formula	system	functional	remark	specific resistance added to the clean boundary's [fΩ m²]	specific resistance [fΩ m²]	mean electron reflection probability [%]	Landauer conductance per area [×10¹⁵ S/m²]
F at the Σ13 (510)[001] symmetric tilt grain boundary in bcc Mo	interstitial, 1.32 solute atoms per nm²	LAK + Landauer transport	the same calculation in r2SCAN missed its lab check on pure metals' clean boundaries; may not be converged	0.259	0.884	51.3	0.5802